Calculated properties

We ran r2SCAN+rVV10 on a surface O atom (bonded to H and Si, and to Al of the adsorbate; donating an H bond to O; level with the adsorbate-free surface's top heavy atom) beside the adsorbed product of the step O-AlMeCl* + O3 → O-AlCl(CH2-OOOH)* (earlier: AlMe2Cl monomer binds at O-H and loses Me as CH4) on α-cristobalite SiO2(101) with 4.9 single silanols per nm² (coverage 0.61 per nm²) (remark: the product may have lower forms) and found that its oxygen–hydrogen bond length is 1.03 angstrom, its oxygen–silicon bond length is 1.67 angstrom, its O(surface)-Al(adsorbate) bond distance is 1.87 angstrom and its donated H-bond length (H···O) is 1.49 angstrom.